| crystal | space group | theory | absorption of a small sphere in water (400 to 700 nm) [μm²/μm³] | absorption of a small sphere in water (700 to 1350 nm) [μm²/μm³] |
|---|---|---|---|---|
| BaCaGaGe | Amm2 | r²SCAN | 16 | 5.4 |
| Pt$_{3}$SiSr | C2/m | r²SCAN | 19 | 4.7 |
| Ho$_{3}$Ni$_{6}$Si$_{2}$ | Im$\bar{3}$m | r²SCAN | 18 | 3.6 |
| Mg2Zn2In3 | Cmmm | r²SCAN | 6.2 | 1.7 |